DFT results

| Crystal | Symmetry | System | Method | Remark | Result |
|---|---|---|---|---|---|
| unsupported 6-cation-layer (111) slab cleaved from ferroelectric o-ZrO2 (Pca21) | - | polar axis c, with 1 × (OH⁻ added on the positive face and H⁺ added on the negative face), doped with 2 N for O and 1 O vacancy per 46 Å² cell, dopants in the middle layers | LDA on r2SCAN+rVV10 geometries | not checked against measurements; the doped film is only metastable | E_sol (NH3 in, H2O out) 2.922 eV per N |
| TiCl4 adsorbed on Si-terminated C54-TiSi2(111) precovered with 3.7 N(CH3)2 per nm² | - | 1.36 nm² cell | r2SCAN+rVV10//rev-vdW-DF2 | the same calculation in rev-vdW-DF2 missed its lab check on clean surfaces; it binds differently on the clean surface | adsorption energy relative to that on the clean surface (positive = destabilized) 0.01 eV |
| gallium zinc oxide (amorphous, 1 Ga per 5 Zn) | - | O atom (bonded to 4 Zn; 3.79 Å from the defect) at interstitial H (charge -1; as a hydroxyl; nearest metals Zn at 2.3 Å, Zn at 2.5 Å, Zn at 2.8 Å, Zn at 3.0 Å and Zn at 3.4 Å) | HSE06 on r2SCAN geometries | such values missed their lab check; a learned potential made the glass; metals trap two of the electrons, and in HSE06 such forms are almost never as stable as charge +1; includes a lasting rearrangement of the glass; the sign means little, as η is near 1 | ¹⁷O quadrupole coupling constant (C_Q) 2.86 MHz |
| monoclinic HfO2(001) on amorphous SiO2 | - | Si atom (bonded to 3 O at 1.61 to 1.67 Å and 1 Si at 2.38 Å; 1.4 Å from the defect's centre; 0.9 Å into the amorphous SiO2 from the interface) at an O vacancy (charge 0; 1.9 Å into the amorphous SiO2 from the interface) in a stack | PBEsol ΔSCF on HSE06 geometries | atoms' shifts narrowly missed their lab check; one small model of the interface; the frozen core made Si's shifts 12% too large in test molecules | Si 2p BE shift vs. the same atom without the defect -0.50 eV; Si 2p chemical shift due to initial-state effects, relative to the same atom in the defect-free system -0.11 eV; screening part of the defect-induced Si 2p core-level shift (same atom, with vs. without the defect) -0.39 eV |
| reaction SiH2Cl2* → SiHCl2* + H* on Si-terminated CoSi2(111) precovered with 2.7 Me-amd per nm² | - | 1.49 nm² cell, Me-amd: N,N'-dimethylacetamidinate | harmonic transition-state theory on rev-vdW-DF2 | this method missed its lab check on clean surfaces' barriers; the layer rearranges into a lower form than its reference; the layer has a lower arrangement that the search missed | lg(k_rev/s⁻¹) at 300 °C, site-normalised, unit coverages 6.2 |
| an extra Co atom in amorphous SiOₓ with x = 1.75 | - | mean over cells' lowest sites | DD-PBE0 on r2SCAN geometries | not checked against measurements; the glass is a bond-switching model | charge-state transition level (+1/+2) referenced to the VBM 2.85 eV; charge-state transition level (0/+1) referenced to the VBM 5.36 eV |
| Q³ α-cristobalite SiO2(101) surface (4.9 SiOH nm⁻²) | - | band of the O-H stretch of weakly hydrogen-bonded OH bonded to Si (the lower in wavenumber of 2 such; 2 modes per cell) at the reacting site before the step O-HfCl3* + Me2NNH2 → O-HfCl2(NHNMe2)* + HCl (earlier: HfCl4 binds at O-H and loses Cl as HCl), computational cell 1.6 nm² in area | r2SCAN+rVV10 | - | average length of the stretching bonds 0.968 Å; longitudinal interatomic force constant (Cartesian IFC) of the bond 47.5 eV/Å²; hydrogen-bonding distance r(H···O) 2.36 Å |
| reaction H2* → 2 H* on Si-terminated IrSi(011) (axes b < a < c) precovered with 15.3 Si per nm² | - | slab area 1.57 × 10⁻¹⁴ cm² per cell | r2SCAN+rVV10//rev-vdW-DF2 | not checked against measurements; a stray imaginary mode, so a lower structure may lie near; the surface itself rearranges; the layer is metastable | ΔE_rxn (species adsorbed separately) -1.74 eV |
| interstitial carbon near the interfaces of SiO2 with the two polar faces of 4H-SiC (model 3) | - | interface 2, 4H-SiC C face (000-1) against amorphous SiO2, 0.6 Å into the SiO2, coordinated by 1 C and 1 O at q = +2, by 1 C, 1 H, 1 O and 1 Si at q = -2 | HSE06 | one site in one model; a metastable level; includes a wider rearrangement of the stack; the defect moves or rebonds away from this site; a charge may be bound only by the small cell; this method missed its lab check | Fermi level above the 4H-SiC VBM at which charge states -1 and -2 have equal formation energy 2.81 eV; -1/-2 transition level below the CBM of 4H-SiC 0.32 eV; thermodynamic transition level ε(-1/-2) relative to the valence band maximum of amorphous SiO2 5.43 eV; trap level (-1/-2) below EC of a-SiO2 2.04 eV |
| antipolar orthorhombic (Pbca) ZrO2 doped with 6.25 cat.% Ga, charge-compensated by oxygen vacancies on 1.56% of the O sites | - | film constrained in plane to the (001) net of the polar phase, biaxially strained by -2%, own lowest-energy orientation, alloy modeled by one Zr30Ga2O63 SQS | HSE06 on r2SCAN+rVV10 geometries | not checked against measurements | computed band gap (counting any defect levels) 5.18 eV |
| near-interface C_O plus H in an a-HfO2/a-InGaZnO4 stack | - | a-InGaZnO4 side of interface 2, d = 3.7 Å | HSE06 | one site in one model; one charge is only metastable; the passivant doesn't stay bonded at the defect; includes a wider rearrangement of the stack; its depth differs with its charge; this method missed its lab check | thermodynamic transition level ε(+5/+4) relative to the valence band maximum of amorphous InGaZnO4 5.87 eV; thermodynamic transition level ε(+5/+3) relative to the valence band maximum of amorphous InGaZnO4 3.77 eV |
| a 5-atom Pd cluster on bare ZrN(100) | - | lowest flat-lying form | r2SCAN+rVV10 | - | shortest Pd-Pd bond length in the cluster 2.68 Å; shortest bond length to surface N 2.13 Å; Σq_Bader over the cluster atoms -2.25 e; net Hirshfeld spin moment of the cluster 0.0 μB; E_adh (vs. isolated cluster at its as-adsorbed geometry, positive if bound) 11.55 eV |
| indium zinc oxide (amorphous, 1 In per 2 Zn) | - | Zn atom (bonded to 4 O at 1.94 to 2.01 Å), quenched sample no. 6, free of defects | r2SCAN | such values missed their lab check; a learned potential made the glass; the sign means little, as η is near 1 | ⁶⁷Zn quadrupole coupling constant (C_Q) -10.9 MHz; quadrupolar asymmetry parameter ηQ 0.91 |
| tetragonal SrTiO3 | I4/mcm | vanadium (V, which isn't a vacancy) on Ti's site, charge 0, spin 1/2, about C1 symmetry, nucleus: O with 2 Ti at 1.90 to 2.00 Å and 2 Sr at 2.69 to 2.72 Å, 4.29 Å from the atom with the most spin, mean of 2 alike | PBEsol on HSE06 geometries | some of the distortion may be the host's own | isotropic ¹⁷O hyperfine constant A_iso 0.28 MHz; anisotropic part b of the ¹⁷O hyperfine interaction (A∥ = a_iso + 2b) -0.68 MHz; quadrupolar coupling constant χ of oxygen-17 -0.60 MHz; spin-up minus spin-down electron count in the atom's Voronoi cell 0.005 electrons |
| a 6-atom Sb cluster on bare wurtzite ZnO(10-10) | - | lowest heaped or upright form | r2SCAN+rVV10 | - | shortest Sb-Sb bond length in the cluster 2.82 Å; shortest bond length to surface O 2.06 Å; Σq_Bader over the cluster atoms 1.01 e; net Hirshfeld spin moment of the cluster 0.0 μB; E_adh (vs. isolated cluster at its as-adsorbed geometry, positive if bound) 6.21 eV |
| hydrogenated amorphous carbon (a-C:H) with 36% H (modelled as C96H54) | - | reaction C=C + NH3 → C(NH2)-CH of one molecule with one C=C bond, lowest found in a search over such bonds | rev-vdW-DF2 on r2SCAN+rVV10 geometries | barely checked against measurements; the glass is a bond-switching model; probably about 0.2 eV too low, to judge by coupled cluster on molecules | energy of the transition state with respect to the separated reactants (free molecule and glass) 1.61 eV |
| aluminum nitride (AlN) | - | Hf_Al, charge 0, spin 1/2, about Cs symmetry, nucleus: Hf with 5 N at 2.02 to 2.94 Å, part of the defect and with the most spin | HSE06 | - | spin-up minus spin-down electron count in the atom's Voronoi cell 0.330 electrons; integrated s spin density inside the atomic PAW sphere 0.004 electrons; local p-channel spin population (PAW-sphere projection) 0.014 electrons; d contribution to the site's PAW-sphere spin magnetisation 0.193 electrons |
| decomposition of adsorbed SiH(CH3)3 to adsorbed SiH(CH3)2 and adsorbed CH3 on the Pt(111) surface | - | - | harmonic transition-state theory on rev-vdW-DF2 | this method missed its lab check on barriers; it probably has a faster way to split | base-10 logarithm of the forward reaction rate constant in s⁻¹ at 200 °C 2.0; base-10 logarithm of the forward reaction rate constant in s⁻¹ at 300 °C 3.7; base-10 logarithm of the forward reaction rate constant in s⁻¹ at 400 °C 4.9; lg(k_rev/s⁻¹) at 300 °C, site-normalised, unit coverages -4.6; log10 of the reaction probability per incident gas molecule at 300 °C -7.1 |
| gaseous MnCp(CO)2(OH2) | - | name: aquadicarbonyl(cyclopentadienyl)manganese | ωB97X-D3(BJ) | - | Hirshfeld atomic charge of Mn 0.02 e; total Hirshfeld charge of the cyclopentadienyl group 0.00 e; charge per CO ligand (Hirshfeld) -0.12 e; net Hirshfeld charge on the aqua (OH₂) ligand 0.22 e |
| H_fcc/Ru(0001) at θ_H = 1 | - | Si atom (bonded to H and N, and to 3 Ru of the surface) of intact adsorbed SiH3(NEt2), adsorption density 0.99 nm⁻² | r2SCAN on r2SCAN+rVV10 geometries | - | Q_Bader of Si (ground state) 2.31 e; atoms-in-molecules (AIM) charge on Si with the core vacancy present and its charge counted 1.33 e; Bader electron gain ΔN of the adsorbate in response to core ionization (overestimates the transferred charge) 1.55 |
| Ta diffusion along the Σ3 (112)[1-10] symmetric tilt grain boundary in fcc Rh | - | - | r2SCAN | this method missed its lab check | migration energy of the Ta–vacancy pair on Rh sites along [1-10] 1.24 eV; migration energy of the Ta–vacancy pair on Rh sites along [11-1] 1.41 eV; activation energy for migration of the Ta interstitial or interstitialcy along [1-10] 0.76 eV; activation energy for migration of the Ta interstitial or interstitialcy along [11-1] 0.81 eV |
| indium gallium oxide (amorphous, 1 In per 5 Ga) | - | Ga atom (bonded to 4 O; 2.33 Å from the defect) at interstitial H (charge +1; as a hydroxyl; nearest metals Ga at 2.3 Å, Ga at 2.5 Å, Ga at 2.6 Å, Ga at 3.0 Å and Ga at 3.2 Å) | r2SCAN | such values missed their lab check; a learned potential made the glass | C_Q(⁷¹Ga) -15.9 MHz; quadrupolar asymmetry parameter ηQ 0.53 |
| Ge–Se oxidation by H2O2(aq) in GeSe modeled as the GeH2(OH)-SeGeH3 cluster | - | with 3 extra water molecules treated explicitly, 1 mol L⁻¹ etchant, oxidation via a multistep mechanism | ωB97M-V/SMD//B3LYP-D4 | this method missed its lab check; B3LYP-D4 and ωB97M-V disagree, so the saddle may be misplaced; probably too high, as this functional overestimates saddles with a long O-O bond | ΔG‡ component at 25 °C from the electronic energy in vacuum 33.3 kJ/mol; implicit solvation term in ΔG‡ (25 °C) 59.3 kJ/mol; contribution of the zero-point energy change to the free energy of activation at 25 °C -2.7 kJ/mol; thermal enthalpy term ΔH‡_therm of the Gibbs energy of activation at 25 °C 0.6 kJ/mol; −TΔ‡S (25 °C) 52.5 kJ/mol |
| bare Ta(110) surface | - | reaction C5H5* → C5H4* + H* (ligand's decomposition on a metal; following CpH → C5H5* + H), slab model with a 1.23 nm² lateral cell | rev-vdW-DF2//r2SCAN+rVV10 | - | energy barrier 0.81 eV; reverse reaction barrier 1.24 eV |